cubic HfRu$_5$ (F-43m, no. 216)
functional: DFT (PBE)
density of states within about 0.2 eV of the Fermi level: 1.755 states/eV per atom

hexagonal Na$_8$InHg$_3$Pb$_4$ (P-6m2, no. 187)
functional: PET-MAD-S 1.6 (machine-learned potential)
volume: 29.2 Å³ per atom

tetragonal CaMnF$_4$ (I4/mcm, no. 140), ε$_{biax}$ = +1.2% in the (001) plane
functional: PBEsol+U
net magnetic moment: 0.83 μB per atom

orthorhombic Li$_2$MnCl$_4$ (Fmmm, no. 69), ε$_{biax}$ = +1.5% in the (001) plane
functional: DFT (PBE)
largest spin moment on one atom: 4.391 μB
energy relative to the unstrained cell: 1.308 meV/atom
mean in-plane stress, positive in tension: 0.760 GPa

TiTaRuAl (P4mm)
functional: PET-OMat-S (machine-learned potential)
volume: 16.0 Å³ per atom

La3PbN (Pm-3m, #221), at 1 GPa
functional: PET-MAD-S 1.6 (machine-learned potential)
lowest optical phonon at the zone centre (negative if imaginary): 63.51 cm⁻¹

NaCl-type silver(I) fluoride, -1.2% uniaxial strain parallel to [001]
functional: DFT-LDA
mean Fermi velocity: 2.274 10⁵ m/s
energy relative to the unstrained cell: 0.171 meV/atom
uniaxial stress, positive in tension: -0.397 GPa

orthorhombic lithium orthotitanate (Cmcm, no. 63), -1% uniaxial strain parallel to [001]
functional: PET-OMat-S+D3(BJ) (machine-learned potential)
volume: 9.7 Å³ per atom

rhombohedral TiNbCSi (R3m, no. 160)
functional: PET-OMAD-S (machine-learned potential)
lowest optical phonon at the zone centre (negative if imaginary): 160.0 cm⁻¹

LiLaHfTiO6 (F-43m), at 2.5 GPa
functional: DFT (PBE)
lattice constant a: 7.945 Å
density: 6.200 g/cm³
mean distance to the nearest neighbour: 2.121 Å
shortest distance from Ti to its first shell of neighbours: 1.936 Å
longest distance from Ti to its first shell of neighbours: 1.936 Å
change in volume: -1.368 %

trigonal Hf$_2$SSe$_3$ (P3m1, no. 156)
functional: PBE+D3(BJ)
bulk modulus: 38 GPa

CdCl2-type CoCl2 (R-3m), -2.25% biaxial strain in the (0001) plane, other dimensions held
functional: DFT-LDA
largest spin moment on one atom: 2.396 μB
expt.: unstrained CoCl2 (rhombohedral, R-3m): ordered moment = 3.1 μB (for Co, neutron diffraction)

beta-gallium(II) sulfide (P6$_3$/mmc, no. 194), ε$_{biax}$ = +2% in the (0001) plane
functional: vdW-DF-C09
energy relative to the unstrained cell: 6.892 meV/atom
mean in-plane stress, positive in tension: 2.406 GPa

ZrSnTe$_4$, isolated sheet
functional: MS2
remark: doubtful: it includes the strain energy of another functional's geometry
formation energy: -0.47 eV per atom

orthorhombic InGaAlN$_3$ (Imm2, no. 44), ε$_{biax}$ = +2.4% in the (001) plane
functional: DFT (PBEsol)
hole mass (harmonic mean over directions): 0.364 m_e
energy relative to the unstrained cell: 8.676 meV/atom
mean in-plane stress, positive in tension: 4.611 GPa

orthorhombic AuS$_2$ (Fmmm, no. 69)
functional: LAK
density of states within about 0.2 eV of the Fermi level: 0.952 states/eV per atom
mean Fermi velocity: 3.180 10⁵ m/s